Computed values

Compound; Functional; Energy relative to the starting structure [eV]
Si: the Si(001) surface with 1 B, 1 Ge and 1 Si added, structure 622a3e; r2SCAN; -0.05